Computed values

Task: estimate the ωB97X-D3(BJ) result for gaseous MoO2ClBr⁻ (doublet, anion of: bromochlorodioxomolybdenum).
Answer: E_ZPE 0.220 eV, ω_min (harmonic) 94 cm-1 and ω_max (harmonic) 1027 cm-1

Task: estimate the ωB97X-D3(BJ) result for gaseous Sn(vinyl)2⁻ (doublet, anion of: divinyltin).
Answer: E_ZPE 2.202 eV